DFT results

1. Co2Fe3Ni (space group P4/mmm, no. 123): PET-OMat-S (machine-learned potential) shear modulus (Hill average) 36.21 GPa, Young's modulus (Hill average) 101.2 GPa, elastic constant C11 171.7 GPa, elastic constant C12 170.9 GPa, elastic constant C13 150.6 GPa, elastic constant C33 184.7 GPa
2. OSSn (space group P213, no. 198): DFT (PBEsol) shear modulus (Hill average) 16.39 GPa, Young's modulus (Hill average) 46.47 GPa, elastic constant C11 115.4 GPa, elastic constant C12 82.47 GPa, elastic constant C44 16.34 GPa
3. AsGa7P6 (space group R3m, no. 160): PET-MAD-S 1.6 (machine-learned potential) shear modulus (Hill average) 48.15 GPa, Young's modulus (Hill average) 119.2 GPa, elastic constant C11 148.8 GPa, elastic constant C12 44.16 GPa, elastic constant C13 34.13 GPa, elastic constant C33 159.3 GPa
4. B2CoFe2Mn (space group Cm, no. 8): SevenNet-0 (machine-learned potential) shear modulus (Hill average) 90.89 GPa, Young's modulus (Hill average) 234.9 GPa, Poisson's ratio (Hill average) 0.292, longitudinal speed of sound in a polycrystal 6.346 km/s, transverse speed of sound in a polycrystal 3.436 km/s, elastic Debye temperature 551.2 K
5. Mg2TiSiO6 (space group Cm): rigid-ion Morse (force field) shear modulus (Hill average) 63.33 GPa, Young's modulus (Hill average) 162.2 GPa, Poisson's ratio (Hill average) 0.280, longitudinal speed of sound in a polycrystal 7.892 km/s, transverse speed of sound in a polycrystal 4.360 km/s, elastic Debye temperature 650.5 K
6. Cd3S2Te (space group I-4m2, no. 119): PET-OMAD-S (machine-learned potential) shear modulus (Hill average) 14.51 GPa, Young's modulus (Hill average) 39.86 GPa, elastic constant C11 80.86 GPa, elastic constant C12 32.53 GPa, elastic constant C13 46.28 GPa, elastic constant C33 60.95 GPa
7. BaF2O2Zr (space group R3m, no. 160): SevenNet-0 (machine-learned potential) shear modulus (Hill average) 25.64 GPa, Young's modulus (Hill average) 71.56 GPa, elastic constant C11 134.5 GPa, elastic constant C12 117.4 GPa, elastic constant C13 86.20 GPa, elastic constant C33 179.6 GPa
8. ordered Ba0.25Ca0.75 (space group Fm-3m, no. 225): DFT (PBE) shear modulus (Hill average) 8.77 GPa, Young's modulus (Hill average) 22.37 GPa, elastic constant C11 21.68 GPa, elastic constant C12 14.15 GPa, elastic constant C44 15.27 GPa, Poisson's ratio (Hill average) 0.276